First-principles data

1. CaMg2As2 (P-3m1, No. 164): an optimally tuned hybrid (PBE-based, with a spin-orbit correction) calculated lowest direct band gap minus fundamental band gap from the optimally tuned hybrid 0.53 eV
2. LiBaPb2MgF9 (Cm, No. 8): an optimally tuned hybrid (PBE-based, with a spin-orbit correction) calculated lowest direct band gap minus fundamental band gap from the optimally tuned hybrid 0.09 eV
3. KIF4 (I4/mcm, No. 140): an optimally tuned hybrid (PBE-based, with a spin-orbit correction) calculated lowest direct band gap minus fundamental band gap from the optimally tuned hybrid 0.01 eV
4. LiMgF3 (R3c, No. 161): an optimally tuned hybrid (PBE-based) calculated lowest direct band gap minus fundamental band gap from the optimally tuned hybrid 0.00 eV, tuned fraction of short-range exact exchange 47.8 %, position variance ⟨r²⟩ − ⟨r⟩² of the tuning Wannier function 0.56 Å²
5. BiSb3O8 (C2): an optimally tuned hybrid (PBE-based, with a spin-orbit correction) calculated lowest direct band gap minus fundamental band gap from the optimally tuned hybrid 0.12 eV
6. Ag2HgS2 (C2/m, No. 12): an optimally tuned hybrid (PBE-based, with a spin-orbit correction) calculated lowest direct band gap minus fundamental band gap from the optimally tuned hybrid 0.11 eV
7. NaLi3TiO4 (Fmm2, No. 42): an optimally tuned hybrid (PBE-based) calculated lowest direct band gap minus fundamental band gap from the optimally tuned hybrid 0.36 eV, tuned fraction of short-range exact exchange 28.4 %, position variance ⟨r²⟩ − ⟨r⟩² of the tuning Wannier function 1.02 Å²
8. YCuOSe (R-3m, No. 166): an optimally tuned hybrid (PBE-based, with a spin-orbit correction) calculated lowest direct band gap minus fundamental band gap from the optimally tuned hybrid 0.06 eV
9. potassium sodalite (K4Al3Si3O12Cl): an optimally tuned hybrid (PBE-based) calculated lowest direct band gap minus fundamental band gap from the optimally tuned hybrid 0.00 eV, tuned fraction of short-range exact exchange 54.6 %, position variance ⟨r²⟩ − ⟨r⟩² of the tuning Wannier function 1.44 Å²
10. RbAg2BS3 (Pmmn, No. 59): an optimally tuned hybrid (PBE-based, with a spin-orbit correction) calculated lowest direct band gap minus fundamental band gap from the optimally tuned hybrid 0.00 eV
11. Mg3PoSe2 (I-4m2, No. 119): an optimally tuned hybrid (PBE-based, with a spin-orbit correction) calculated lowest direct band gap minus fundamental band gap from the optimally tuned hybrid 0.00 eV
12. Cs2LiAl3F12 (R-3m): an optimally tuned hybrid (PBE-based, with a spin-orbit correction) calculated lowest direct band gap minus fundamental band gap from the optimally tuned hybrid 0.00 eV